Simulation summary

ZnSiO₃ (space group Ibam, orthorhombic), ε_[001] = +2.4%, uniaxial; DFT-PBE; electron effective mass: 0.45 electron masses
Zn2SSe (space group P3m1), +3% biaxial strain in the (0001) plane, other dimensions held; AM05; electron effective mass: 0.13 electron masses
BaSc₂SnO₆ (space group R32, rhombohedral); DFT-PBE; electron effective mass: 0.40 electron masses
TiPtS2Se2 (space group P2/m); r2SCAN+D3(BJ)-ATM (remark: doubtful); electron effective mass: 0.61 electron masses
CaC2-type BaO₂, ε_[110] = +1.5%, uniaxial; DFT-PBEsol; electron effective mass: 0.54 electron masses
Mg2SnSiO6 (space group R3); DFT (r2SCAN); electron effective mass: 0.39 electron masses
PbSrZr₂O₆ (space group Pmm2, orthorhombic); DFT (r2SCAN) (remark: doubtful); electron effective mass: 1.17 electron masses
nitratine (NaNO3) (space group R-3c), -0.5% uniaxial strain along [11-20]; DFT (r2SCAN); electron effective mass: 2.56 electron masses
RuSbS (space group P2₁/c, monoclinic), ε_[010] = +0.75%, uniaxial; GLLB-SC; electron effective mass: 1.55 electron masses
SrZnF₄ (space group Cmc2₁, orthorhombic), at the lattice parameters of BaZnF₄; DFT-PBEsol; electron effective mass: 0.52 electron masses
Ge₅Si (space group Imm2, orthorhombic), +0.75% equibiaxial strain in (001); DFT (LDA) (remark: doubtful); electron effective mass: 0.25 electron masses
orthorhombic CsPbBr₃ (space group Pnma, orthorhombic), ε_[100] = -1%, uniaxial; r2SCAN+rVV10; electron effective mass: 0.70 electron masses
Ga₂AlPAs₂ (space group I4̄m2, tetragonal); DFT-PBE; electron effective mass: 0.07 electron masses
KBiTi₂O₆ (space group C2/m, monoclinic); DFT-PBE (remark: doubtful); electron effective mass: 1.20 electron masses
Pb₂ZrSnO₆ (space group Cm, monoclinic); LAK; electron effective mass: 0.35 electron masses
SnSi4C5 (space group R3m), +1.5% uniaxial strain along [11-20]; GFN1-xTB (tight binding) (remark: doubtful); electron effective mass: 0.66 electron masses
Li2GaAlO4 (space group C2/m); DFT (r2SCAN); electron effective mass: 0.49 electron masses
NaLuHf₂O₆ (space group Pmm2, orthorhombic); DFT-PBEsol; electron effective mass: 0.43 electron masses
HfZr3Se6S2, sheet; DFT (r2SCAN); electron effective mass: 0.34 electron masses
LaSc₃O₆ (space group P3m1, trigonal), at the lattice parameters of LaY₃O₆; DFT-PBE; electron effective mass: 1.10 electron masses
Cs₂HfF₆ (space group P3̄m1, trigonal); DFT-PBE; electron effective mass: 1.12 electron masses
CdZn₂S₃ (space group P3m1, trigonal), ε_[11̄00] = -3.6%, uniaxial; RPBE; electron effective mass: 0.17 electron masses
MgZn4S3Se2 (space group R3m), -2.4% biaxial strain in the (0001) plane, other dimensions held; DFT-PBEsol; electron effective mass: 0.16 electron masses
ZrWO₅ (space group C2, monoclinic), ordered C2 structure; r2SCAN+rVV10 (remark: doubtful); electron effective mass: 0.48 electron masses
gamma-Si₃N₄, external pressure of 16 GPa; DFT-PBE; electron effective mass: 0.39 electron masses; vs lab value: Si3N4 (amorphous): electron mass 0.5 m_e (film, approximate value)
ordered In₀.₇₅Ga₀.₂₅Se₀.₅S₀.₅ (space group P3m1, trigonal), under biaxial strain of +3% in the (0001) plane, other dimensions fixed; PBE+D3(BJ); electron effective mass: 0.20 electron masses
MgGa₂S₂Se₂ (space group C2, monoclinic); DFT-PBE; electron effective mass: 0.21 electron masses
33R-SiC (space group R3m), -3% uniaxial strain along [1-100], other dimensions held; DFT (LDA); electron effective mass: 0.47 electron masses; vs lab value: unstrained SiC (phase not stated): electron mass 0.6 m_e (mean value)
Y2InN3 (space group C2/m); rev-vdW-DF2 (remark: doubtful); electron effective mass: 0.19 electron masses
ordered Ba₀.₅Sr₀.₅HfO₃ (space group Pmm2, orthorhombic), +3% equibiaxial strain in (100); DFT-PBE (remark: doubtful); electron effective mass: 0.60 electron masses
Sr₂TiSnO₆ (space group I4/m, tetragonal), -0.5% equibiaxial strain in (001); DFT-PBEsol; electron effective mass: 0.63 electron masses
NbSeI₂, 2D sheet; DFT-PBEsol (remark: doubtful); electron effective mass: 0.33 electron masses